Calculated properties

In2O2ClBr (space group Pmm2) | rev-vdW-DF2 | energy of formation -1.49 eV/atom
orthorhombic In3AlN2Sb2 (space group Pmm2, no. 25) | HSE06 (remark: doubtful: it includes the strain energy of another functional's geometry) | energy of formation 0.07 eV/atom
Pd5AuBi (space group P4/mmm) | r2SCAN | energy of formation -0.13 eV/atom
Mg2AgAlTe4 (space group I-42m) | BEEF-vdW | energy of formation -0.62 eV/atom
monoclinic SnV2S2Se4 (space group C2/m, no. 12) | vdW-DF3-opt1 (remark: doubtful: it includes the strain energy of another functional's geometry) | energy of formation -0.59 eV/atom
Ag5Cu3 (space group P4/mmm) | PET-MAD-S 1.6 (machine-learned potential) | energy of formation 0.05 eV/atom
cubic NaPbRhH6 (space group F-43m, no. 216) | WC | energy of formation -0.21 eV/atom
hexagonal ScPd2Al3 (space group P6/mmm, no. 191) | PET-OMat-S (machine-learned potential) | energy of formation -0.76 eV/atom